Pd3Ag2CuSn2 in Pmm2 by r2SCAN → D(E) averaged from about 0.4 eV below to about 0.4 eV above EF 0.365 states/eV per atom